Simulation summary

According to DFT-r2SCAN, AgPdLaCa (space group F-43m) has a ratio of absorption cross-section to particle volume for a small sphere suspended in water at wavelengths of 400 to 700 nm of 25 μm²/μm³ and a ratio of absorption cross-section to particle volume for a small sphere suspended in water at wavelengths of 700 to 1350 nm of 11 μm²/μm³.
At the DFT-r2SCAN level, TmNi3Ga2 (space group P6/mmm) shows a ratio of absorption cross-section to particle volume for a small sphere suspended in water at wavelengths of 400 to 700 nm of 20 μm²/μm³ and a ratio of absorption cross-section to particle volume for a small sphere suspended in water at wavelengths of 700 to 1350 nm of 4.6 μm²/μm³.
At the DFT-r2SCAN level, RhPd5Al6 (space group Cmmm) shows a ratio of absorption cross-section to particle volume for a small sphere suspended in water at wavelengths of 400 to 700 nm of 34 μm²/μm³ and a ratio of absorption cross-section to particle volume for a small sphere suspended in water at wavelengths of 700 to 1350 nm of 1.8 μm²/μm³.
According to DFT-r2SCAN, AlCuNiHf (space group P-6m2) has a ratio of absorption cross-section to particle volume for a small sphere suspended in water at wavelengths of 400 to 700 nm of 13 μm²/μm³ and a ratio of absorption cross-section to particle volume for a small sphere suspended in water at wavelengths of 700 to 1350 nm of 7.9 μm²/μm³.
According to DFT-r2SCAN, AgAu2In2 (space group Pmmn) has a ratio of absorption cross-section to particle volume for a small sphere suspended in water at wavelengths of 400 to 700 nm of 18 μm²/μm³ and a ratio of absorption cross-section to particle volume for a small sphere suspended in water at wavelengths of 700 to 1350 nm of 2.5 μm²/μm³.
At the DFT-r2SCAN level, Sr2NiGe2 (space group C2/m) shows a ratio of absorption cross-section to particle volume for a small sphere suspended in water at wavelengths of 400 to 700 nm of 21 μm²/μm³ and a ratio of absorption cross-section to particle volume for a small sphere suspended in water at wavelengths of 700 to 1350 nm of 8.6 μm²/μm³.
At the DFT-r2SCAN level, PdMn2Zr3 (space group P4/mmm) shows a ratio of absorption cross-section to particle volume for a small sphere suspended in water at wavelengths of 400 to 700 nm of 19 μm²/μm³ and a ratio of absorption cross-section to particle volume for a small sphere suspended in water at wavelengths of 700 to 1350 nm of 5.9 μm²/μm³.
According to DFT-r2SCAN, CuPt3Y4 (space group Pmm2) has a ratio of absorption cross-section to particle volume for a small sphere suspended in water at wavelengths of 400 to 700 nm of 21 μm²/μm³ and a ratio of absorption cross-section to particle volume for a small sphere suspended in water at wavelengths of 700 to 1350 nm of 6.6 μm²/μm³.
At the DFT-r2SCAN level, BiNbZr (space group I4/mmm) shows a ratio of absorption cross-section to particle volume for a small sphere suspended in water at wavelengths of 400 to 700 nm of 15 μm²/μm³ and a ratio of absorption cross-section to particle volume for a small sphere suspended in water at wavelengths of 700 to 1350 nm of 4.8 μm²/μm³.
According to r2SCAN+rVV10, La4SiPS2 (space group P2/m) has a ratio of absorption cross-section to particle volume for a small sphere suspended in water at wavelengths of 400 to 700 nm of 13 μm²/μm³ and a ratio of absorption cross-section to particle volume for a small sphere suspended in water at wavelengths of 700 to 1350 nm of 9.4 μm²/μm³.
According to DFT-r2SCAN, In2Ag (space group I41/amd) has a ratio of absorption cross-section to particle volume for a small sphere suspended in water at wavelengths of 400 to 700 nm of 8.1 μm²/μm³ and a ratio of absorption cross-section to particle volume for a small sphere suspended in water at wavelengths of 700 to 1350 nm of 1.7 μm²/μm³.
According to DFT-r2SCAN, SrZn2Sn2 (space group P4/nmm) has a ratio of absorption cross-section to particle volume for a small sphere suspended in water at wavelengths of 400 to 700 nm of 10 μm²/μm³ and a ratio of absorption cross-section to particle volume for a small sphere suspended in water at wavelengths of 700 to 1350 nm of 6.0 μm²/μm³.
According to DFT-r2SCAN, La5Ni2Ga (space group I4/mcm) has a ratio of absorption cross-section to particle volume for a small sphere suspended in water at wavelengths of 400 to 700 nm of 17 μm²/μm³ and a ratio of absorption cross-section to particle volume for a small sphere suspended in water at wavelengths of 700 to 1350 nm of 4.0 μm²/μm³.
At the DFT-r2SCAN level, La6CoRh2Ir (space group R3) shows a ratio of absorption cross-section to particle volume for a small sphere suspended in water at wavelengths of 400 to 700 nm of 14 μm²/μm³ and a ratio of absorption cross-section to particle volume for a small sphere suspended in water at wavelengths of 700 to 1350 nm of 5.1 μm²/μm³.
At the DFT-r2SCAN level, Ga6Nb10N (space group P-31m) shows a ratio of absorption cross-section to particle volume for a small sphere suspended in water at wavelengths of 400 to 700 nm of 13 μm²/μm³ and a ratio of absorption cross-section to particle volume for a small sphere suspended in water at wavelengths of 700 to 1350 nm of 4.0 μm²/μm³.
According to DFT-r2SCAN, Sn2Rh2Sr (space group P4/nmm) has a ratio of absorption cross-section to particle volume for a small sphere suspended in water at wavelengths of 400 to 700 nm of 29 μm²/μm³ and a ratio of absorption cross-section to particle volume for a small sphere suspended in water at wavelengths of 700 to 1350 nm of 5.4 μm²/μm³.